DFT results

Ta2MoS2Se4 (P3m1) was studied in DFT (LDA), where its density of states within about 0.2 eV of the Fermi level equals 0.548 states/eV per atom.

Within DFT (r2SCAN), TiCu3 (Pm-3m) (constrained to the TiPd3 lattice) is found to have a density of states within about 0.2 eV of the Fermi level of 1.276 states/eV per atom, a mean Fermi velocity of 2.615 10⁵ m/s, a spin polarisation near the Fermi level of 47.47 %, an elastic constant C12 of 82.11 GPa, an elastic constant C44 of 26.42 GPa and a largest spin moment on one atom of 1.151 μB.

Within DFT (r2SCAN), ZrCo5 (Cmmm) is found to have a density of states within about 0.2 eV of the Fermi level of 0.633 states/eV per atom, a spin polarisation near the Fermi level of -57.00 % and a largest spin moment on one atom of 1.796 μB.

PdCuZn4 (C2/m) was studied in BEEF-vdW, where its density of states within about 0.2 eV of the Fermi level equals 0.284 states/eV per atom.

WAl5 (R32) (+1% (10-10) biaxial strain) was studied in LDA+SOC, where its density of states within about 0.2 eV of the Fermi level equals 0.265 states/eV per atom, its energy relative to the unstrained cell equals 2.777 meV/atom and its mean in-plane stress, positive in tension equals 2.982 GPa.

CeNi2P2 (I4/mmm) (+1.6% (100) biaxial strain) was studied in LAK (remark: doubtful: the average over energy may be far from the value at the Fermi level itself, and can even change the other way), where its density of states within about 0.2 eV of the Fermi level equals 0.995 states/eV per atom.

Within hybrid DFT (HSE06), TaPd (P4/nmm) (+1% uniaxial strain along [100]) is found to have a density of states within about 0.2 eV of the Fermi level of 0.341 states/eV per atom and a mean Fermi velocity of 7.072 10⁵ m/s.

NiRu7 (P-6m2) was studied in WC, where its density of states within about 0.2 eV of the Fermi level equals 1.123 states/eV per atom.